First-principles data

At the DFT-r2SCAN level, B1 lithium hydride shows a mean ΔE for complete H2 loss of 1.87 eV per molecule and a theoretical weight loss on complete H2 release of 12.68 %.